DFT results

Compound & Space group & Theory & Result \\
\hline
Mg3Pt2Ga & Ibam & DFT (r2SCAN) & average partial charge on magnesium by Bader partitioning 1.56 e; average partial charge on platinum by Bader partitioning -2.55 e; average partial charge on gallium by Bader partitioning 0.41 e \\
Cu3SF2 & Imm2 & DFT (r2SCAN) & average partial charge on copper by Bader partitioning 0.79 e; average partial charge on sulfur by Bader partitioning -0.79 e; average partial charge on fluorine by Bader partitioning -0.79 e \\
siliceous ferrierite (SiO2) & Immm & DFT (r2SCAN) & average partial charge on silicon by Bader partitioning 3.37 e; average partial charge on oxygen by Bader partitioning -1.69 e \\
Hf5RhSb2 & I4/mcm & DFT (r2SCAN) & average partial charge on hafnium by Bader partitioning 1.11 e; average partial charge on rhodium by Bader partitioning -2.11 e; average partial charge on antimony by Bader partitioning -1.73 e \\
V$_{12}$CoSn$_{3}$ & #47 & DFT (r2SCAN) & average partial charge on vanadium by Bader partitioning 0.42 e; average partial charge on cobalt by Bader partitioning -1.29 e; average partial charge on tin by Bader partitioning -1.24 e \\
V$_{6}$CrNi & #65 & DFT (r2SCAN) & average partial charge on vanadium by Bader partitioning 0.31 e; average partial charge on chromium by Bader partitioning -0.55 e; average partial charge on nickel by Bader partitioning -1.30 e \\
CaYRu2Si4 & Pm & DFT (r2SCAN) & average partial charge on calcium by Bader partitioning 1.37 e; average partial charge on yttrium by Bader partitioning 1.70 e; average partial charge on ruthenium by Bader partitioning -1.38 e; average partial charge on silicon by Bader partitioning -0.08 e \\
RbNa$_{2}$Au$_{3}$P$_{2}$ & #166 & DFT (r2SCAN) & average partial charge on rubidium by Bader partitioning 0.77 e; average partial charge on sodium by Bader partitioning 0.85 e; average partial charge on gold by Bader partitioning -0.37 e; average partial charge on phosphorus by Bader partitioning -0.68 e \\
Ba$_{3}$Th$_{2}$ZrAs$_{6}$ & #12 & r²SCAN+rVV10 & average partial charge on barium by Bader partitioning 1.30 e; average partial charge on thorium by Bader partitioning 2.01 e; average partial charge on zirconium by Bader partitioning 1.85 e; average partial charge on arsenic by Bader partitioning -1.63 e \\
Sr$_{2}$CaZn & #99 & DFT (r2SCAN) & average partial charge on strontium by Bader partitioning 0.69 e; average partial charge on calcium by Bader partitioning 0.56 e; average partial charge on zinc by Bader partitioning -1.94 e \\
C24H36F3NO2 & P1 & r²SCAN+rVV10 & average partial charge on carbon by Bader partitioning 0.18 e; average partial charge on hydrogen by Bader partitioning 0.03 e; average partial charge on oxygen by Bader partitioning -1.12 e; average partial charge on nitrogen by Bader partitioning -1.06 e; average partial charge on fluorine by Bader partitioning -0.69 e \\
Na4U3RuN8 & R-3m & DFT (r2SCAN) & average partial charge on sodium by Bader partitioning 0.85 e; average partial charge on uranium by Bader partitioning 2.45 e; average partial charge on ruthenium by Bader partitioning 0.92 e; average partial charge on nitrogen by Bader partitioning -1.46 e \\
SrPd$_{2}$Ga$_{4}$ & #62 & DFT (r2SCAN) & average partial charge on strontium by Bader partitioning 1.39 e; average partial charge on palladium by Bader partitioning -0.97 e; average partial charge on gallium by Bader partitioning 0.14 e \\
LiCuZn$_{6}$ & #25 & DFT (r2SCAN) & average partial charge on lithium by Bader partitioning 0.84 e; average partial charge on copper by Bader partitioning -0.18 e; average partial charge on zinc by Bader partitioning -0.11 e \\
NaRb₂OBr & P4/mmm & r²SCAN+rVV10 & average partial charge on rubidium by Bader partitioning 0.78 e; average partial charge on sodium by Bader partitioning 0.83 e; average partial charge on oxygen by Bader partitioning -1.55 e; average partial charge on bromine by Bader partitioning -0.85 e \\
LiSr$_{2}$Pd$_{4}$As$_{3}$ & #115 & DFT (r2SCAN) & average partial charge on lithium by Bader partitioning 0.85 e; average partial charge on strontium by Bader partitioning 1.42 e; average partial charge on palladium by Bader partitioning -0.54 e; average partial charge on arsenic by Bader partitioning -0.50 e \\
YPd$_{2}$CuAl$_{4}$ & #166 & DFT (r2SCAN) & average partial charge on yttrium by Bader partitioning 1.59 e; average partial charge on palladium by Bader partitioning -2.61 e; average partial charge on copper by Bader partitioning -1.20 e; average partial charge on aluminum by Bader partitioning 1.21 e \\
GaTcTi₂ & P4/mmm & DFT (r2SCAN) & average partial charge on titanium by Bader partitioning 1.24 e; average partial charge on technetium by Bader partitioning -1.43 e; average partial charge on gallium by Bader partitioning -1.05 e \\
TiPdIn$_{2}$ & #123 & DFT (r2SCAN) & average partial charge on titanium by Bader partitioning 0.87 e; average partial charge on palladium by Bader partitioning -0.63 e; average partial charge on indium by Bader partitioning -0.12 e \\
T′-phase samarium cuprate & - & r²SCAN+U & average partial charge on samarium by Bader partitioning 2.17 e; average partial charge on copper by Bader partitioning 1.05 e; average partial charge on oxygen by Bader partitioning -1.35 e \\
YSc$_{2}$Zn$_{2}$ & #127 & DFT (r2SCAN) & average partial charge on yttrium by Bader partitioning 1.01 e; average partial charge on scandium by Bader partitioning 1.32 e; average partial charge on zinc by Bader partitioning -1.83 e \\
K2TeSe4 & C2/m & r²SCAN+rVV10 & average partial charge on potassium by Bader partitioning 0.81 e; average partial charge on tellurium by Bader partitioning 0.33 e; average partial charge on selenium by Bader partitioning -0.49 e \\
AcOAt & #129 & r²SCAN+rVV10 & average partial charge on actinium by Bader partitioning 2.16 e; average partial charge on oxygen by Bader partitioning -1.45 e; average partial charge on astatine by Bader partitioning -0.71 e \\
Rb3Ac3UTe8 & R-3m & r²SCAN+rVV10 & average partial charge on rubidium by Bader partitioning 0.79 e; average partial charge on actinium by Bader partitioning 1.92 e; average partial charge on uranium by Bader partitioning 1.84 e; average partial charge on tellurium by Bader partitioning -1.25 e \\
RbBaPaS$_{4}$ & #107 & r²SCAN+rVV10 & average partial charge on rubidium by Bader partitioning 0.83 e; average partial charge on barium by Bader partitioning 1.56 e; average partial charge on protactinium by Bader partitioning 2.32 e; average partial charge on sulfur by Bader partitioning -1.18 e \\
ZrMoO$_{5}$ & #15 & DFT (r2SCAN) & average partial charge on zirconium by Bader partitioning 2.73 e; average partial charge on molybdenum by Bader partitioning 2.77 e; average partial charge on oxygen by Bader partitioning -1.10 e \\
Ca8Fe5Al3O20 & P1 & r²SCAN+U & average partial charge on calcium by Bader partitioning 1.58 e; average partial charge on iron by Bader partitioning 1.78 e; average partial charge on aluminum by Bader partitioning 2.59 e; average partial charge on oxygen by Bader partitioning -1.47 e \\
Ce$_{3}$Pt$_{5}$Si & #74 & DFT (r2SCAN) & average partial charge on cerium by Bader partitioning 1.60 e; average partial charge on platinum by Bader partitioning -1.13 e; average partial charge on silicon by Bader partitioning 0.85 e \\
MnNiSi & Pnma & DFT (r2SCAN) & average partial charge on manganese by Bader partitioning 0.67 e; average partial charge on nickel by Bader partitioning -0.60 e; average partial charge on silicon by Bader partitioning -0.07 e \\
SrMn$_{5}$As$_{3}$ & #63 & DFT (r2SCAN) & average partial charge on strontium by Bader partitioning 1.43 e; average partial charge on manganese by Bader partitioning 0.52 e; average partial charge on arsenic by Bader partitioning -1.35 e \\
ordered Hf$_{0.5}$Zr$_{0.5}$Ir$_{3}$ & #123 & DFT (r2SCAN) & average partial charge on hafnium by Bader partitioning 1.90 e; average partial charge on zirconium by Bader partitioning 1.85 e; average partial charge on iridium by Bader partitioning -0.63 e \\
BaPtCd2 & Cmcm & DFT (r2SCAN) & average partial charge on barium by Bader partitioning 1.23 e; average partial charge on platinum by Bader partitioning -1.20 e; average partial charge on cadmium by Bader partitioning -0.01 e \\